Computed values

formula & space group & case & theory & remark & calculated E_LUMO − E_HOMO [eV] \\
\hline
chalcopyrite-type ZnSnSb2 & - & substitutional C on the Sb site, site fraction 1/16 & AM05 & - & 0.000 \\
Cd4SeTe3 & Amm2 & - & DFT-LDA & - & 0.182 \\
Nb2AsP & Pc, monoclinic & substitutional Hf on the Nb site (next to 1 As and 5 P), site fraction 1/16 & GGA-PBEsol & doubtful & 0.000 \\
In7GaAs4Sb4 & Pm, monoclinic & substitutional P on the As site (site 4 of 4), site fraction 1/8 & r²SCAN & - & 0.000 \\